Computed values

With r2SCAN, we obtain for Ag2HgGeS4 (Pc) an ε∞ (r2SCAN) of 7.34.
Calculations on alpha-ThSi2-type LaSi2 (I41/amd) with r2SCAN yield a G of 42 GPa and a Young's modulus E of 108 GPa.